Simulation summary

Gd2Pd2Pt5 (#12) by DFT-r2SCAN → magnetic moment 1.6 μB per atom
RhPdIn2 (#225) by DFT-r2SCAN → magnetic moment 0.0 μB per atom
Ca2CdN2 (#139) by DFT-r2SCAN → magnetic moment 0.0 μB per atom
MgTa2Co3Sb3 (#156) by DFT-PBE → magnetic moment 0.0 μB per atom
NiMnTe (#216) by DFT-PBE → magnetic moment 0.0 μB per atom
CsThBrCl4 (#62) by DFT-r2SCAN → magnetic moment 0.0 μB per atom
Ta5In (#123) by DFT-PBE → magnetic moment 0.0 μB per atom
V2SiO6 (#43) by r2SCAN+U → magnetic moment 0.0 μB per atom
Be3B2O6 (#8) by DFT-r2SCAN → magnetic moment 0.0 μB per atom
PaAl8 (#139) by DFT-r2SCAN → magnetic moment 0.0 μB per atom
Li3Mn2Sc3O8 (P3m1) by r2SCAN+U → magnetic moment 0.0 μB per atom
CsMgBi (#129) by DFT-r2SCAN → magnetic moment 0.0 μB per atom
A15 V3Pt (#223) by DFT-PBE → magnetic moment 0.0 μB per atom
Li4CuAlSe4 (#23) by r2SCANh → magnetic moment 0.0 μB per atom
HfTi2N2 (#71) by DFT-r2SCAN → magnetic moment 0.0 μB per atom
LiYTe2 (R-3m) by DFT-r2SCAN → magnetic moment 0.0 μB per atom